DFT results

1. InGeSb [Cm]: DFT-LDA volume 23.4 Å³ per atom